Calculated properties

| crystal | symmetry | case | method | remark | defect formation enthalpy with the Fermi energy at midgap [eV] |
|---|---|---|---|---|---|
| RuAsSe | P2_1, no. 4 | N incorporated on the Se sublattice (NSe), 2a position (0.16, 0.37, 0.57), optimal growth conditions for forming this defect | r2SCAN with HSE06 band edges | further charges may be stable | 3.16 |
| Dy3AgGeS7 | P63 | Ag vacancy, in the growth that favours it most | r2SCAN with HSE06 band edges | - | -0.42 |
| Ag2SnSe2S | Cmc2_1, no. 36 | vacancy on the Se sublattice (VSe), in the growth limit that most favours this defect | r2SCAN+rVV10 with HSE06 band edges | further charges may be stable | 0.92 |
| HgBeSe2 | Pna2_1, no. 33 | Li incorporated on the Be sublattice (LiBe), in the growth limit that most favours this defect | r2SCAN with HSE06 band edges | further charges may be stable | 0.15 |
| BaHf(BO3)2 | R-3c, no. 167 | O self-interstitial (O_i), in the growth limit that most favours this defect | r2SCAN with HSE06 band edges | further charges may be stable | 0.53 |
| K3Al2As3 | P2_1/m, no. 11 | H interstitial defect (H_i), in the growth limit that most favours this defect | r2SCAN+rVV10 with HSE06 band edges | - | 1.40 |
| lithium hexafluoroarsenate(V) | R-3, no. 148 | F self-interstitial (F_i), in the growth limit that most favours this defect | r2SCAN with HSE06 band edges | - | 2.48 |
| Ba4MgSi2N6 | Fddd | interstitial H, in the growth that favours it most | r2SCAN with HSE06 band edges | - | 0.66 |
| β-thallium(I) tellurite | - | Sb incorporated on the Te sublattice (SbTe), in the growth limit that most favours this defect | r2SCAN+rVV10 with HSE06 band edges | further charges may be stable | 1.07 |
| MgPSeS2 | C2/m | interstitial H, in the growth that favours it most | r2SCAN+rVV10 with HSE06 band edges | - | 1.81 |
| calcia | - | O self-interstitial (O_i), in the growth limit that most favours this defect | r2SCAN with HSE06 band edges | - | 2.53 |
| calcium selenogallate | I422, no. 97 | Se self-interstitial (Se_i), in the growth limit that most favours this defect | r2SCAN+rVV10 with HSE06 band edges | - | 1.09 |
| beta-Li3PO4 | Pmn21 | Cl on O's site, site 4b at 0.21 0.69 0.4, in the growth that favours it most | r2SCAN with HSE06 band edges | - | 2.38 |
| PZT 25/75 | I4mm, no. 107 | Zr-on-Ti antisite defect (ZrTi), 2a position (0, 0, 0.77), optimal growth conditions for forming this defect | r2SCAN with HSE06 band edges | - | 0.00 |
| ScVO2(SeO3)2 | P2_1/c, no. 14 | vacancy on the O sublattice (v_O), crystallographic site 4e at (0.5, 0.57, 0.97), synthesis conditions most favoring the defect | r2SCAN with HSE06 band edges | - | 2.19 |
| β-TaON | P21/c | S on N's site, in the growth that favours it most | r2SCAN with HSE06 band edges | further charges may be stable | 2.38 |